First-principles data

PBE gives Sr2ZrTiO6 in I4/m (-1.5% biaxial strain in the (110) plane) a calculated lowest direct band-gap energy E$_{dir}$ of 2.716 eV.